DFT results

Within HSE06, ScY3O6 (R-3) (at 16 GPa) is found to have a volume strain ε_V of -8.240 %.
Mn2LaSiN (Cmcm) (+1.5% uniaxial strain along [100]) was studied in HSE06, where its magnetic moment equals 0.00 μB/atom.